DFT results

Calculations on the initial uptake of bis(tert-butylimido)bis(dimethylamido)molybdenum after the inhibitor (dimethylamino)trimethylsilane (100 Pa; a full layer wherever it stays) on bare W(110) vs. amorphous Si3N4, NH2 and NH densities 4.3 and 4.3 nm⁻² (precursor pressure at the surface 10 Pa) with transition-state theory on optB88-vdW//r²SCAN+rVV10 (no better than guessing on published processes) (remark: r2SCAN+rVV10 missed its lab check on sticking probabilities; first steps on ideal surfaces, not a film's selectivity; one patch of a glass that a learned potential made; the limits are for a further step that takes 1 s or no time; the slab has a lower form; this approach missed its lab check on selectivity; uptake on W(110) may be too low) yield a lower bound on log10 of the ratio of uptake rates, W(110) to Si3N4, at 350 °C of -16.9 and a maximum log10 ratio of uptake rates, W(110) over Si3N4, at 350 °C (upper bound) of -15.9.